First-principles data

trigonal Ba1 O9 Sr2 Ti3 in P-3m1, +1.6% (0001) biaxial strain | rigid-ion Morse (force field) | strain energy E_s: 7.252 meV per atom | mean in-plane stress σ_∥ (positive = tensile): 5.685 GPa
orthorhombic Pb6 S2 Se1 Te3 in Pmmm, +0.75% (001) biaxial strain | PBEsol | strain energy E_s: 0.997 meV per atom | mean in-plane stress σ_∥ (positive = tensile): 0.674 GPa
Y2Ir6B in Fm-3m, -2% biaxial strain in the (001) plane | r2SCAN (remark: doubtful) | strain energy E_s: 16.50 meV per atom
trigonal Hg5 Se4 Te1 in P3m1, uniaxial [0001] strain of -1.5%, laterally clamped | Stillinger-Weber (force field) | strain energy E_s: 1.626 meV per atom | uniaxial tensile stress (negative in compression): -1.196 GPa
LiBGeO4 in I-4, +0.5% biaxial strain in the (110) plane | PBEsol | strain energy E_s: 0.167 meV per atom | mean in-plane stress σ_∥ (positive = tensile): 0.922 GPa
monoclinic Al5 As5 In1 Sb1 in Cm, under uniaxial strain of -0.8% in the [010] direction | PBEsol | strain energy E_s: 0.474 meV per atom | uniaxial tensile stress (negative in compression): -0.759 GPa
ScTaCoSi2 in C2/m, +2% biaxial strain in the (010) plane | MACE-MPA-0 (machine-learned potential) | strain energy E_s: 10.44 meV per atom | mean in-plane stress σ_∥ (positive = tensile): 5.510 GPa
tetragonal Cu1 Mg1 Rb1 Te2 in I-4m2, uniaxial [110] strain of +3%, laterally clamped | PET-OMAD-S (machine-learned potential) | strain energy E_s: 3.279 meV per atom | uniaxial tensile stress (negative in compression): 1.150 GPa
monoclinic Be1 Sn2 Te4 Zn1 in C2/m, ε_biax = -3% in the (001) plane, all other strains zero | MACE-MPA-0 (machine-learned potential) | strain energy E_s: 15.65 meV per atom | mean in-plane stress σ_∥ (positive = tensile): -3.374 GPa
β-BBO (BaB₂O₄), under uniaxial strain of +2% in the [0001] direction | PET-OMat-S (machine-learned potential) | strain energy E_s: 0.691 meV per atom | uniaxial tensile stress (negative in compression): 0.734 GPa
cubic Al1 Rh1 Ru1 Ti1 in F-43m, ε_biax = +2.4% in the (110) plane, all other strains zero | HSE06 | strain energy E_s: 24.14 meV per atom | mean in-plane stress σ_∥ (positive = tensile): 12.00 GPa
hexagonal Ca1 Sb1 in P6₃/mmc, +1.5% (0001) biaxial strain | TPSSh (remark: doubtful) | strain energy E_s: 2.974 meV per atom
orthorhombic Al2 Co1 O8 S1 in Cmmm, -0.8% (001) biaxial strain | PET-OMat-S (machine-learned potential) | strain energy E_s: 1.391 meV per atom | mean in-plane stress σ_∥ (positive = tensile): -3.187 GPa
Cd2ZnS2Te in P3m1, -0.75% uniaxial strain along [1-100] | Stillinger-Weber (force field) | strain energy E_s: 0.416 meV per atom | uniaxial tensile stress (negative in compression): -0.701 GPa
hexagonal Al3 Hf2 Ti2 in P6/mmm, under uniaxial strain of +3% in the [1-100] direction | SevenNet-l3i5 (machine-learned potential) | strain energy E_s: 7.275 meV per atom | uniaxial tensile stress (negative in compression): 4.206 GPa
orthorhombic Cd1 Hg1 S2 in Pna2₁, +0.75% (001) biaxial strain | PET-OMat-S (machine-learned potential) | strain energy E_s: 0.807 meV per atom | mean in-plane stress σ_∥ (positive = tensile): 0.646 GPa
In2Si2O7 in C2/m, -3% biaxial strain in the (010) plane | PBEsol | strain energy E_s: 16.92 meV per atom | mean in-plane stress σ_∥ (positive = tensile): -7.201 GPa
monoclinic S1 Se1 Te2 Zn4 in Cm, under uniaxial strain of +0.8% in the [001] direction | Stillinger-Weber (force field) | strain energy E_s: 0.418 meV per atom | uniaxial tensile stress (negative in compression): 0.685 GPa
CaN6 in Fddd, -1.2% biaxial strain in the (100) plane | SevenNet-0 (machine-learned potential) | strain energy E_s: 0.818 meV per atom | mean in-plane stress σ_∥ (positive = tensile): -0.805 GPa
Rh2O3(II)-type Fe₂O₃, ε_biax = -2.25% in the (100) plane, all other strains zero | SevenNet-0 (machine-learned potential) | strain energy E_s: 8.146 meV per atom | mean in-plane stress σ_∥ (positive = tensile): -5.404 GPa
Pb2AlNbO6 in Fm-3m, +2.4% uniaxial strain along [110], other dimensions held | SevenNet-0+D3(BJ) (machine-learned potential) | strain energy E_s: 6.031 meV per atom | uniaxial tensile stress (negative in compression): 6.406 GPa
cubic F6 Rh1 Tl2 in Fm-3m, under uniaxial strain of -1% in the [110] direction | PET-OMat-S (machine-learned potential) | strain energy E_s: 0.059 meV per atom | uniaxial tensile stress (negative in compression): -0.111 GPa
monoclinic Ir2 S1 Se1 Sn2 in Pc, +1.2% (010) biaxial strain | r2SCAN | strain energy E_s: 4.810 meV per atom | mean in-plane stress σ_∥ (positive = tensile): 3.208 GPa
tetragonal In1 N1 in P4₂/mnm, -1.5% (001) biaxial strain | r2SCAN | strain energy E_s: 4.218 meV per atom | mean in-plane stress σ_∥ (positive = tensile): -2.544 GPa